With r²SCAN on HSE06 geometries, we obtain for the complex formed by a germanium substitutional on aluminum and a magnesium substitutional on aluminum in AlN (charge +1, spin 1/2, about Cs symmetry, nucleus: N with 4 Al at 1.89 to 1.90 Å, 2.9 Å from the atom with the most spin, mean of 2 alike) (remark: in a test radical the isotropic part was over 25% off the all-electron value) a ¹⁴N isotropic hyperfine coupling constant of 3.60 MHz and a dipolar hyperfine coupling T of ¹⁴N (A∥ = A_iso + 2T) of 3.47 MHz.